Computed values

[DFT (PBEsol)] Sc2AlN3 (space group P-3m1), P3m1-type order, 33% pairs of dissimilar atoms: energy difference ΔE with respect to the P-3m1 arrangement having 33% dissimilar-atom pairs = 0.095 meV atom⁻¹
[PBEsol+D3] BaCa2F6 (space group P-3m1), P3m1 order with 17% unlike pairs (remark: doubtful: it includes the strain energy of another functional's geometry): energy difference ΔE with respect to the P-3m1 arrangement having 33% dissimilar-atom pairs = -3.815 meV atom⁻¹
[DFT (r2SCAN)] Sn3STe2 (space group P3m1), P3m1 order with 17% unlike pairs (remark: doubtful: it includes the strain energy of another functional's geometry): energy difference ΔE with respect to the P-3m1 arrangement having 33% dissimilar-atom pairs = 0.398 meV atom⁻¹
[PET-MAD-S 1.6 (machine-learned potential)] Au2In6Sn (space group P-3m1), P3m1-type order, 33% pairs of dissimilar atoms: energy difference ΔE with respect to the P-3m1 arrangement having 33% dissimilar-atom pairs = 1.149 meV atom⁻¹
[PET-OMAD-S (machine-learned potential)] LaIn2N3 (space group P-3m1), P3m1 order with 33% unlike pairs: energy difference ΔE with respect to the P-3m1 arrangement having 33% dissimilar-atom pairs = 1.896 meV atom⁻¹
[DFT (PBE)] Zr4Nb2C3N3 (space group P3m1) (remark: doubtful: it includes the strain energy of another functional's geometry): energy difference ΔE with respect to the P-3m1 arrangement having 33% dissimilar-atom pairs = 0.850 meV atom⁻¹
[DFT (PBE)] K2NaCl3 (space group P3m1), P3m1-type order, 33% pairs of dissimilar atoms: energy difference ΔE with respect to the P-3m1 arrangement having 33% dissimilar-atom pairs = 0.011 meV atom⁻¹
[WC] Ga3Te2S (space group P-3m1), P-3m1-type order, 17% pairs of dissimilar atoms (remark: doubtful: it includes the strain energy of another functional's geometry): energy difference ΔE with respect to the P-3m1 arrangement having 33% dissimilar-atom pairs = -7.173 meV atom⁻¹
[rigid-ion Morse (force field)] BaSr2O3 (space group P-3m1), P3m1-type order, 17% pairs of dissimilar atoms: energy difference ΔE with respect to the P-3m1 arrangement having 33% dissimilar-atom pairs = 1.106 meV atom⁻¹
[B3LYP] Hf3S4Se2 (space group P3m1) (remark: doubtful: it includes the strain energy of another functional's geometry): energy difference ΔE with respect to the P-3m1 arrangement having 33% dissimilar-atom pairs = 0.092 meV atom⁻¹
[WC] Sc3C2F (space group P-3m1), P-3m1-type order, 17% pairs of dissimilar atoms (remark: doubtful: it includes the strain energy of another functional's geometry): energy difference ΔE with respect to the P-3m1 arrangement having 33% dissimilar-atom pairs = 308.6 meV atom⁻¹